Crystal & Symmetry & System & Theory & Remark & Result \\
\hline
HfZrNb2O8 & Pmm2 & +1% biaxial strain in the (001) plane & PET-MAD-S 1.6 (machine-learned potential) & - & energy relative to the unstrained cell 3.832 meV/atom; mean in-plane stress, positive in tension 5.637 GPa \\
In2S3 & R-3m & (0001) biaxial strain, ε = -0.75% & PET-OMat-S+D3(BJ) (machine-learned potential) & - & energy relative to the unstrained cell 1.091 meV/atom; mean in-plane stress, positive in tension -1.068 GPa \\
Mg3CdO4 & Pm-3m & -1% biaxial strain in the (110) plane & WC & - & energy relative to the unstrained cell 2.078 meV/atom; mean in-plane stress, positive in tension -3.186 GPa \\
Ge4Si7Sn3 & Cm & +3.6% (010) biaxial strain, out-of-plane dimension fixed & PET-OMat-S (machine-learned potential) & - & energy relative to the unstrained cell 27.60 meV/atom; mean in-plane stress, positive in tension 4.678 GPa \\
BN & F-43m & uniaxial strain ε = +3% along [111] & PBE+D4 & - & energy relative to the unstrained cell 15.05 meV/atom; uniaxial stress, positive in tension 26.85 GPa \\
SnPb2SeTe2 & P-3m1 & +2.4% uniaxial strain along [11-20], other dimensions held & r2SCAN & - & energy relative to the unstrained cell 4.444 meV/atom; uniaxial stress, positive in tension 1.824 GPa \\
AlGa2InSb4 & R3m & uniaxial [11-20] strain of -3%, laterally clamped & PBEsol & - & energy relative to the unstrained cell 8.049 meV/atom; uniaxial stress, positive in tension -2.868 GPa \\
GeSiO4 & Cmmm & +1% biaxial strain in the (001) plane & rigid-ion Morse (force field) & - & energy relative to the unstrained cell 2.524 meV/atom; mean in-plane stress, positive in tension 4.423 GPa \\
O2Ti-II & - & +1.5% (100) biaxial strain, out-of-plane dimension fixed & Buckingham (force field) & - & energy relative to the unstrained cell 6.703 meV/atom; mean in-plane stress, positive in tension 6.892 GPa \\
GeSc2SeTe3 & Imm2 & uniaxial strain ε = +1.5% along [010] & PET-OMAD-S+D3(BJ) (machine-learned potential) & - & energy relative to the unstrained cell 2.755 meV/atom; uniaxial stress, positive in tension 2.236 GPa \\
RuAl2 & I4/mmm & -1% uniaxial strain along [100] & PBE & - & energy relative to the unstrained cell 1.091 meV/atom; uniaxial stress, positive in tension -2.388 GPa \\
cubic O3SrTi & - & (001) biaxial strain, ε = +3% & PBEsol & - & energy relative to the unstrained cell 22.93 meV/atom; mean in-plane stress, positive in tension 10.03 GPa \\
Li2Zn2PAs & R3m & +3.6% biaxial strain in the (0001) plane, other dimensions held & PBE & - & energy relative to the unstrained cell 17.57 meV/atom; mean in-plane stress, positive in tension 4.449 GPa \\
O4SiSn & Cmmm & -3% (001) biaxial strain, out-of-plane dimension fixed & r2SCAN & - & energy relative to the unstrained cell 34.89 meV/atom; mean in-plane stress, positive in tension -20.48 GPa \\
Mn2ZrTiO6 & R3 & +0.5% uniaxial strain along [1-100] & rigid-ion Morse (force field) & - & energy relative to the unstrained cell 0.201 meV/atom; uniaxial stress, positive in tension 1.047 GPa \\
BaO6PbSn2 & P4/mmm & uniaxial [001] strain of +1%, laterally clamped & PBE & - & energy relative to the unstrained cell 0.994 meV/atom; uniaxial stress, positive in tension 2.450 GPa \\
Ge2N2O & Cmc21 & (100) biaxial strain, ε = -2.4% & SevenNet-l3i5 (machine-learned potential) & - & energy relative to the unstrained cell 9.052 meV/atom; mean in-plane stress, positive in tension -4.229 GPa \\
HfO6Sr2Ti & I4/m & (001) biaxial strain, ε = +0.75% & MACE-MPA-0+D3(BJ) (machine-learned potential) & - & energy relative to the unstrained cell 1.381 meV/atom; mean in-plane stress, positive in tension 2.244 GPa \\
CCdSeZr & P3m1 & uniaxial strain ε = +1% along [0001] & r2SCAN & - & energy relative to the unstrained cell 0.412 meV/atom; uniaxial stress, positive in tension 0.561 GPa \\
AlAs4Ga3 & P-4m2 & +2% (001) biaxial strain, out-of-plane dimension fixed & r2SCAN+D3(BJ) & - & energy relative to the unstrained cell 9.338 meV/atom; mean in-plane stress, positive in tension 3.181 GPa \\
AlLaSi & I41md & (001) biaxial strain, ε = +2% & r2SCAN & - & energy relative to the unstrained cell 8.504 meV/atom; mean in-plane stress, positive in tension 2.979 GPa \\
brownmillerite Sr2In2O5 & Ima2 & +1.6% uniaxial strain along [100] & r2SCAN & - & energy relative to the unstrained cell 1.158 meV/atom; uniaxial stress, positive in tension 1.668 GPa \\
Al8Cu3Ir & C222 & +3% (010) biaxial strain, out-of-plane dimension fixed & PET-OMAD-S (machine-learned potential) & - & energy relative to the unstrained cell 18.90 meV/atom; mean in-plane stress, positive in tension 6.324 GPa \\
GdSi4Y & I-4m2 & strained +2.25% in shear between [001] and [100] & MACE-MPA-0 (machine-learned potential) & - & energy relative to the unstrained cell 1.227 meV/atom; shear stress 0.919 GPa \\
GePt4Si3 & Pm & uniaxial strain ε = -0.5% along [010] & MACE-MPA-0 (machine-learned potential) & - & energy relative to the unstrained cell 0.153 meV/atom; uniaxial stress, positive in tension -0.634 GPa \\
PtSi4Ta3 & Pm & +2% (001) biaxial strain, out-of-plane dimension fixed & MACE-MPA-0 (machine-learned potential) & doubtful: it relaxed to a cell whose proportions differ from the given one's by over 8% & energy relative to the unstrained cell 15.14 meV/atom; mean in-plane stress, positive in tension 7.345 GPa \\
CoPW & Pnma & (001) biaxial strain, ε = +0.5% & SevenNet-l3i5 (machine-learned potential) & - & energy relative to the unstrained cell 0.554 meV/atom; mean in-plane stress, positive in tension 1.437 GPa \\
B2CoFe & I-4m2 & uniaxial strain ε = +1% along [100] & MACE-MPA-0 (machine-learned potential) & - & energy relative to the unstrained cell 0.503 meV/atom; uniaxial stress, positive in tension 2.067 GPa \\
AgCu7O4 & R-3m & uniaxial [1-100] strain of -4.5%, laterally clamped & PET-OMat-S+D3(BJ) (machine-learned potential) & - & energy relative to the unstrained cell 11.11 meV/atom; uniaxial stress, positive in tension -6.037 GPa \\
GeNi3Si & Cmcm & strained +1.5% in shear between [001] and [100] & PET-OMat-S (machine-learned potential) & - & energy relative to the unstrained cell 0.935 meV/atom; shear stress 1.516 GPa \\
AlGaNP & Pmm2 & (001) biaxial strain, ε = +1% & r2SCAN+D3(BJ) & - & energy relative to the unstrained cell 1.738 meV/atom; mean in-plane stress, positive in tension 1.912 GPa \\
AlN & F-43m & (001) biaxial strain, ε = +0.8% & r2SCAN & - & energy relative to the unstrained cell 1.215 meV/atom; mean in-plane stress, positive in tension 2.310 GPa \\